DFT results

crystal	case	theory	remark	energy difference between the polarities (polarized up minus down) [J/m²]
tetragonal (P4mm) PbTiO3(001) sandwiched between RuO2-terminated SrRuO3(001) electrodes under short-circuit conditions	17 cation planes thick, ending in PbO, cubic perovskite SrRuO3 strained to fit the film, abrupt single-domain model, with Ba in place of all the outermost cations at its top interface	PBEsol with a finer k-mesh on r²SCAN+rVV10 geometries	not checked against measurements	-0.04